hybrid DFT (HSE06) gives a C–La defect pair (C_Al–La_Al) in corundum (alumina) (charge -2, spin 1/2, about C1 symmetry, nucleus: Al with 3 O at 1.80 to 1.88 Å and 1 C at 2.11 Å, 2.11 Å from the atom with the most spin) (remark: the isotropic part lacks core polarization) an a_iso(²⁷Al) of 26.7 MHz and an axial part b of the aluminum-27 hyperfine interaction (A∥ = A_iso + 2b) of 3.83 MHz.
DD-PBE0 on HSE06 geometries predicts that Sc on Al's site next to Y on Al's site in wurtzite AlN [P63mc] (charge -1, spin 1/2, about C1 symmetry, nucleus: Al with 4 N at 1.85 to 1.90 Å, 3.16 Å from the atom with the most spin) (remark: the isotropic part lacks core polarization) has an a_iso(²⁷Al) of 24.9 MHz and an axial part b of the aluminum-27 hyperfine interaction (A∥ = A_iso + 2b) of 0.93 MHz.